{"compound": "a-InGaZnO₄ at a low density of 4.75 g/cm³", "system": "O atom (bonded to 2 In and 2 Zn; 2.56 Å from the defect) at an O vacancy holding two H (charge 0; as two H on metals; the missing O was bonded to 2 In and 1 Ga; nearest metals Ga at 1.7 Å, In at 2.0 Å, In at 2.4 Å, Ga at 3.3 Å and Zn at 3.8 Å)", "method": "HSE06 on r²SCAN geometries", "remark": "such values missed their lab check; a learned potential made the glass", "¹⁷O quadrupole coupling C_Q (eQV_zz/h) [MHz]": 4.00}